Computed values

crystal & space group & system & method & remark & result \\
\hline
Ba3CuIn & C2/m & - & DFT-PBEsol & - & DOS within ~0.4 eV of E_F 1.071 states/eV per atom \\
Au2Sb & P63/mmc & substitutional Ga on the Sb site, 1 out of 8 & rMS-RPBEl & - & DOS within ~0.4 eV of E_F 0.362 states/eV per atom \\
Hf2Ti6C5 & Cm & - & optB88-vdW & - & DOS within ~0.4 eV of E_F 0.513 states/eV per atom \\
SrMg6Zn4 & P-6m2 & neutral missing Mg atom (11-fold site), 33 atoms/cell & r2SCAN+D3(BJ)-ATM & - & DOS within ~0.4 eV of E_F 0.383 states/eV per atom \\
C14 Be2W & - & neutral missing W atom, 36 atoms/cell & DFT-r2SCAN & - & DOS within ~0.4 eV of E_F 0.229 states/eV per atom \\
Ba2Bi2O7 & Imma & - & DFT-PBEsol & doubtful: the average over energy may be far from the value at the Fermi level itself, and can even change the other way & DOS within ~0.4 eV of E_F 0.173 states/eV per atom \\
Ta2TiNi3Al18 & C2 & - & DFT-PBEsol & - & DOS within ~0.4 eV of E_F 0.372 states/eV per atom; enthalpy of mixing ΔH_mix from the C2 end members TiNiAl6 and TaNiAl6 0.849 meV/atom \\
WMoIr3Co3 & P-6m2 & neutral missing Co atom, 24 atoms/cell & DFT-HSE06 & - & DOS within ~0.4 eV of E_F 0.343 states/eV per atom; spin polarization near E_F -8.89 %; largest local spin magnetic moment μ_spin 1.996 μ_B \\
Sr4Ti4O11 & Pmm2 & substitutional N on the O site (site 1 of 5), 1 out of 22 & DFT-r2SCAN & - & DOS within ~0.4 eV of E_F 0.229 states/eV per atom; spin polarization near E_F 18.61 %; total spin magnetic moment of the cell 2.756 μ_B; largest local spin magnetic moment μ_spin 0.189 μ_B \\
Ca2LaSe3 & P-3m1 & neutral B interstitial defect, 24 atoms/cell & PBEsol+D3(BJ) & - & DOS within ~0.4 eV of E_F 0.234 states/eV per atom \\
MoPd6Zn & P4/mmm & neutral B interstitial defect, 32 atoms/cell & SG4 & - & DOS within ~0.4 eV of E_F 0.597 states/eV per atom \\
SrCu3 & C2/m & neutral missing Cu atom (site 4 of 4), 36 atoms/cell & r2SCAN+SOC & - & DOS within ~0.4 eV of E_F 0.435 states/eV per atom \\